Computed values

In experiments on In2Ge2O7 (C2/m) at ambient pressure, the band gap is 4.43 eV. DFT-PBE gives thortveitite-type In2Ge2O7 [C2/m] (at 2.5 GPa) a theoretical E_gap of 1.92 eV.

HSE06@PBE gives GeSiO4 [P321] (-2.4% biaxial strain in the (0001) plane, other dimensions held) a theoretical E_gap of 5.99 eV.